Simulation summary

r2SCAN meta-GGA predicts that Cr_Cu at the (111) extrinsic stacking fault in Cu (Fm3̄m, #225) (remark: not checked against measurements) has an E_seg at the site nearest the fault plane, negative for binding of -0.011 eV.
PBEsol on r2SCAN geometries gives C on Al's site at the antiphase boundary on (110) in AlAs (F-43m) (after sliding sideways from the ideal structure, charge +1) (remark: not checked against measurements; the reference site may not be converged) an E_seg at the site nearest the fault plane, negative for binding of -1.443 eV.
RPBE on r2SCAN geometries gives Cr_Ru at the unstable stacking fault along the 1/3[1̄21̄0] slip path on (101̄0) in Ru (P6₃/mmc, #194) (remark: not checked against measurements; the reference site may not be converged; this method finds another magnetic state) an E_seg at the site nearest the fault plane, negative for binding of 0.041 eV and a ΔE_seg (most favorable site near the fault, negative = segregation favored) of -0.157 eV.
PBEsol on r2SCAN geometries predicts that Li_i at the I2 fault lying in the (0001) plane in ZnO (P6₃mc, #186) (q = +1) (remark: not checked against measurements) has a minimum segregation energy over sites in the planar fault, for the side of the polar fault on which the defect has the lower energy, negative if bound to the fault of -0.184 eV.
BEEF-vdW on rescaled rev-vdW-DF2 geometries gives one aluminum atom incorporated substitutionally on the titanium sublattice 1.3 Å beneath the C49-TiSi₂(021) surface terminated by silicon (axes a < c < b, Al relaxes off the site) (remark: the same calculation in rev-vdW-DF2 missed its lab check on pure metals; the real surface would probably be partly covered by its own adatoms; reference state: metastable, as a structure with a displaced host atom lies lower) a ΔE_seg (this site minus the equivalent site at 4.5 Å depth) of -1.12 eV.
r2SCAN+rVV10 on rescaled rev-vdW-DF2 geometries gives one hafnium atom incorporated on the iridium sublattice of IrSi at 0.6 Å below the silicon-terminated (011) face (lattice parameters b < a < c, Hf moves off the lattice site on relaxation) (remark: the same calculation in rev-vdW-DF2 missed its lab check on pure metals; reference state: a whole plane shifted sideways, so it may depend on the slab's size) a ΔE_seg (this site minus the equivalent site at 3.5 Å depth) of 0.16 eV.
PBEsol on rescaled r2SCAN geometries (VASP) predicts that Se solute atom at an As lattice site, coherent TB on (111), in GaAs (F4̄3m, #216) (rotational twin, charge state +1) (remark: not checked against measurements; uncertain by about 0.005 eV from the potential step across the fault) has a dopant segregation energy at the site closest to the fault plane, taken from the side of the polar fault with the lower dopant energy, negative values meaning segregation is favored of -0.026 eV.
r2SCAN+rVV10 on rescaled rev-vdW-DF2 geometries gives F in place of one Si atom in the top plane of the Co/Si-terminated CoSi(100) surface (F relaxes off the site) (remark: the same calculation in rev-vdW-DF2 missed its lab check on pure metals; the slab may have a lower magnetic state) a ΔE_seg (this site minus the equivalent site at 4.4 Å depth) of -3.10 eV.
r2SCAN meta-GGA predicts that Cd solute atom at an Al lattice site near the I2 SF on (0001) of AlN (P6₃mc, #186) (q = -1) (remark: not checked against measurements) has a dopant segregation energy at the site closest to the fault plane, taken from the side of the polar fault with the lower dopant energy, negative values meaning segregation is favored of 0.038 eV and a minimum segregation energy over sites near the planar fault, for the side of the polar fault on which the defect has the lower energy, negative if bound to the fault of -0.061 eV.
BEEF-vdW on rescaled rev-vdW-DF2 geometries gives Ga in place of one Mo atom 1.4 Å below the Mo(100) surface (remark: the same calculation in rev-vdW-DF2 missed its lab check on pure metals; reference state: run without spin, though it may be magnetic) a ΔE_seg (this site minus the equivalent site at 4.6 Å depth) of 0.05 eV.
PBEsol on r2SCAN geometries predicts that Tl_Si at the (110) APB in SiC (F4̄3m, #216) (translated along the interface relative to the ideal geometry, total charge -1) (remark: not checked against measurements; the reference site may not be converged) has an E_seg at the site nearest the fault plane, negative for binding of -0.086 eV and a ΔE_seg (most favorable site near the fault, negative = segregation favored) of -0.304 eV.
PBEsol on r2SCAN geometries predicts that Pt-site Ga at the (111) ISF in Pt (Fm3̄m, #225) (remark: not checked against measurements) has an E_seg at the site nearest the fault plane, negative for binding of -0.026 eV and a ΔE_seg (most favorable site near the fault, negative = segregation favored) of -0.039 eV.
RPBE on r2SCAN geometries gives Pd_Al at the (110) APB in RuAl (Pm3̄m, #221) (1/2[11̄1] translation, with the structure then moved off ideal parallel to the fault plane) (remark: not checked against measurements) an E_seg at the site nearest the fault plane, negative for binding of -0.476 eV.
r2SCAN (VASP) predicts that Al-site Cd at the (111) ISF in Al (Fm3̄m, #225) (remark: not checked against measurements) has an E_seg at the site nearest the fault plane, negative for binding of -0.018 eV.
HSE06 on r2SCAN geometries predicts that I on Te's site at the intrinsic stacking fault on (111) in ZnTe (F-43m) (charge +1) (remark: not checked against measurements) has a dopant segregation energy at the site closest to the fault plane, taken from the side of the polar fault with the lower dopant energy, negative values meaning segregation is favored of -0.010 eV.
rev-vdW-DF2 predicts that one Al atom filling a monovacancy 4.0 Å beneath the Rh(110) surface (remark: this method missed its lab check on pure metals; reference state: run without spin, though it may be magnetic) has a ΔE_seg (this site minus the equivalent site at 5.2 Å depth) of -0.05 eV.
rev-vdW-DF2 predicts that substitutional Ru on the Ni site 0.7 Å below the Ni-terminated δ-Ni₂Si(100) surface (b < a < c setting) (remark: this method missed its lab check on pure metals) has a ΔE_seg (this site minus the equivalent site at 3.8 Å depth) of 0.36 eV.
PBEsol on r2SCAN geometries gives Pd_Ir at the (110) APB in IrAl (Pm3̄m, #221) (1/2[11̄1] translation, with the structure then moved off ideal parallel to the fault plane) (remark: not checked against measurements) an E_seg at the site nearest the fault plane, negative for binding of -0.701 eV.
r2SCAN meta-GGA gives Ag_Nb at the unstable stacking fault along the 1/2[11̄1] slip path on (110) in Nb (Im3̄m, #229) (remark: not checked against measurements) an E_seg at the site nearest the fault plane, negative for binding of 0.111 eV, a ΔE_seg (most favorable site near the fault, negative = segregation favored) of 0.074 eV and a change in fault energy per 1% of sites, estimated for a dilute random solid solution of 14.4 mJ/m².
r2SCAN meta-GGA gives N-site Sb at the (111) ISF in GaN (F4̄3m, #216) (q = 0) (remark: not checked against measurements) an E_seg at the site nearest the fault plane, negative for binding of 0.128 eV, a ΔE_seg (most favorable site near the fault, negative = segregation favored) of -0.025 eV and a change in fault energy per 1% of sites, estimated for a dilute random solid solution of 2.9 mJ/m².
RPBE on r2SCAN geometries gives Ru solute atom at an W lattice site, coherent TB on (112), in W (Im3̄m, #229) (remark: not checked against measurements) an E_seg at the site nearest the fault plane, negative for binding of -0.452 eV and a ΔE_seg (most favorable site near the fault, negative = segregation favored) of -0.562 eV.
r2SCAN meta-GGA predicts that Sc_W at the (110) stacking fault in WSi₂ (I4/mmm, #139) (R = 1/4[11̄1]) (remark: not checked against measurements) has an E_seg at the site nearest the fault plane, negative for binding of -0.524 eV.
PBEsol on r2SCAN geometries gives Ti_Au at the unstable stacking fault along the 1/6[112̄] slip path on (111) in Au (Fm3̄m, #225) (remark: not checked against measurements) an E_seg at the site nearest the fault plane, negative for binding of 0.112 eV and a ΔE_seg (most favorable site near the fault, negative = segregation favored) of 0.006 eV.
rev-vdW-DF2 predicts that one aluminum atom incorporated on the nickel sublattice of NiSi₂ at 0.7 Å below the silicon-terminated (111) face (remark: this method missed its lab check on pure metals; reference state: metastable, as a structure with a displaced host atom lies lower) has a ΔE_seg (this site minus the equivalent site at 3.8 Å depth) of -1.02 eV.
PBEsol on r2SCAN geometries gives Ta solute atom at an Ir lattice site, coherent TB on (111), in Ir (Fm3̄m, #225) (remark: not checked against measurements; the reference site may not be converged) an E_seg at the site nearest the fault plane, negative for binding of -0.107 eV and a ΔE_seg (most favorable site near the fault, negative = segregation favored) of -0.155 eV.
r2SCAN (VASP) predicts that As-site Bi at the (111) ISF in InAs (F4̄3m, #216) (q = 0) (remark: not checked against measurements) has an E_seg at the site nearest the fault plane, negative for binding of -0.007 eV and a change in the fault energy per 1% of sites (of the As sites, estimated for a dilute random solution) of 0.2 mJ/m².
RPBE on rescaled rev-vdW-DF2 geometries predicts that substitutional I at the Si site 2.6 Å below the Si-terminated (011) surface of MnP-type RhSi (b < a < c setting) (remark: the same calculation in rev-vdW-DF2 missed its lab check on pure metals; reference state: a whole plane shifted sideways, so it may depend on the slab's size) has a ΔE_seg (this site minus the equivalent site at 4.2 Å depth) of 0.49 eV.
PBEsol on rescaled r2SCAN geometries (VASP) predicts that Bi on P's site at the intrinsic stacking fault on (111) in AlP (F-43m) (charge 0) (remark: not checked against measurements) has an E_seg at the site nearest the fault plane, negative for binding of -0.028 eV.
PBEsol on rescaled r2SCAN geometries (VASP) gives Ga-site Mn at the (111) ISF in GaP (F4̄3m, #216) (q = -1) (remark: not checked against measurements; uncertain by about 0.005 eV from the potential step across the fault) a dopant segregation energy at the site closest to the fault plane, taken from the side of the polar fault with the lower dopant energy, negative values meaning segregation is favored of -0.012 eV.
PBEsol on r2SCAN geometries predicts that Nb_Ni at the (112) APB in NiAl (Pm3̄m, #221) (R = 1/2[111̄]) (remark: not checked against measurements; may be too low, as whole planes slid) has an E_seg at the site nearest the fault plane, negative for binding of -1.140 eV.
PBEsol on r2SCAN geometries predicts that Te-site Se at the (111) ISF in CdTe (F4̄3m, #216) (q = 0) (remark: not checked against measurements) has an E_seg at the site nearest the fault plane, negative for binding of 0.001 eV and a ΔE_seg (most favorable site near the fault, negative = segregation favored) of -0.001 eV.
HSE06 on r2SCAN geometries (VASP) predicts that Au occupying an interstitial site at a (111) extrinsic fault in Ge (Fd3̄m, #227) (q = +1) (remark: not checked against measurements; the reference site may not be converged) has an energy of segregation to the preferred site within or next to the fault (negative when segregation is favored) of -0.113 eV.